{"formula": "(-111)-oriented monoclinic HfO₂ after surface hydroxylation (2.3 × 10¹⁴ terminal and 2.3 × 10¹⁴ bridging OH groups/cm²)", "case": "F atom (in F5W; bonded to W, and to Hf of the surface; F-W 2.10 Å, F-surface Hf 2.13 Å; one of 2 alike) of the adsorbed product of the step O-H* + WF6 → O-WF5* + HF, θ = 0.76 nm⁻²", "xc": "PBEsol ΔSCF on r2SCAN+rVV10 geometries", "remark": "not checked against measurements; the product may have lower forms", "F 1s binding energy minus that of F bonded to W in gaseous WF₆ [eV]": -3.48}
{"formula": "hydroxylated α-Al₂O₃(0001) (15.3 bridging OH/nm²)", "case": "F atom (bonded to Br; accepting 2 H bonds from O; one of 3 alike) of intact adsorbed BrF3, θ = 0.73 nm⁻²", "xc": "r2SCAN ΔSCF on r2SCAN+rVV10 geometries", "remark": "not checked against measurements; less sure, as electrons probably drifted into a level that the hole pulls down", "F 1s core-level binding energy shift ΔE_B referenced to F in the 1.83 Å F–Br bond of the free BrF₃ molecule [eV]": -2.75, "final-state (screening) part of the F 1s shift (relative to F bonded to Br in gaseous BrF3, 1.83 Å from its heavy neighbour) [eV]": -1.46}
{"formula": "clean Mo(110) surface", "case": "F atom (bonded to W) of intact adsorbed WF6, θ = 0.89 nm⁻²", "xc": "r2SCAN ΔSCF on r2SCAN+rVV10 geometries", "remark": "not checked against measurements; partly dissociated, with a bond stretched by over 18%; at best metastable, as a reacted form is lower", "F 1s binding energy shift relative to F bonded to W in gas-phase WF₆ (work function of the adsorbate-free surface added) [eV]": -5.36, "F 1s CLS in the initial-state approximation, relative to F bonded to W in gas-phase WF₆, after addition of the adsorbate-free slab's work function [eV]": -2.70, "F 1s BE shift due to final-state effects, referenced to F bound to W in WF₆ vapor (WF of the adsorbate-free surface added to the BE) [eV]": -2.66}
{"formula": "chlorine-passivated Si(100)-2×1 surface with a single Cl on every dimer atom", "case": "F atom (bonded to Si of the surface; F-surface Si 1.58 Å; one of 2 alike) of reacted NF3 (split into N (on Si) and 3 × F (on Si)), θ = 0.85 nm⁻²", "xc": "r2SCAN ΔSCF on r2SCAN+rVV10 geometries", "remark": "not checked against measurements; other products may be lower", "F 1s binding energy minus that of F bonded to N in gaseous NF₃ [eV]": -2.97, "initial-state F 1s chemical shift referenced to N-bonded F in the free NF₃ molecule [eV]": -1.34, "core-hole screening part of the F 1s CLS relative to F bonded to N in an isolated NF₃ molecule [eV]": -1.63}
{"formula": "TiN(111) with a mixed O/OH termination (O:OH = 2:1) filling all sites of the next N layer", "case": "F atom (bonded to Mo; F-Mo 1.85 Å; one of 2 alike) of intact adsorbed MoF6, θ = 1.08 nm⁻²", "xc": "r2SCAN ΔSCF on r2SCAN+rVV10 geometries", "remark": "not checked against measurements; an idealized termination; may be in another magnetic state; a bond of the surface opens; a charge-transfer final state, so the main line may lie higher", "F 1s binding energy shift relative to F bonded to Mo in gas-phase MoF₆ (work function of the adsorbate-free surface added) [eV]": -6.37, "F 1s BE shift due to final-state effects, referenced to F bound to Mo in MoF₆ vapor (WF of the adsorbate-free surface added to the BE) [eV]": -3.29}
{"formula": "Ru(0001)-(2×2) with 0.25 ML of O in hcp sites", "case": "F atom (bonded to H, and to Ru of the surface; donating an H bond to O) of intact adsorbed HF, θ = 0.99 nm⁻²", "xc": "PBEsol ΔSCF on r2SCAN+rVV10 geometries", "remark": "not checked against measurements", "F 1s binding energy shift relative to F bonded to H in gas-phase HF (work function of the adsorbate-free surface added) [eV]": -2.75}
{"formula": "β-Si3N4(0001) with 6.0 NH2 and 6.0 NH per nm²", "case": "F atom (in F5Mo; bonded to Mo; F-Mo 1.90 Å; one of 4 alike) of the adsorbed product of the step N-H* + MoF6 → N-MoF5* + HF, coverage 0.67 per nm²", "xc": "HSE06 ΔSCF on r2SCAN+rVV10 geometries", "remark": "not checked against measurements; the product may have lower forms", "F 1s binding energy minus that of F bonded to Mo in gaseous MoF₆ [eV]": -5.36}
{"formula": "α-quartz SiO₂", "case": "vacancy on the silicon sublattice complexed with fluorine replacing oxygen, charge -1, atom: F with 1 Si at 1.58 Å, part of the defect", "xc": "HSE06 ΔSCF on r2SCAN geometries", "remark": "such values missed their lab check, which had only other elements", "F 1s core-level binding energy shift relative to substitutional F on the O site in charge state +1 [eV]": -4.59}